First-principles data

As2Te3, ultrathin sheet by HSE06@PBE -> electron affinity (EA) 4.1 eV
AlGaN2 [P3m1], +0.8% biaxial strain in the (0001) plane by r2SCAN -> CBM effective mass 0.27 m_e
Ga5NP3As [Imm2] by PBEsol -> ΔH_f -0.3 eV per atom
Al2NP [P3m1], +1.5% biaxial strain in the (0001) plane by PBE -> strain energy 4.511 meV per atom, mean in-plane stress σ_∥ (positive = tensile) 3.235 GPa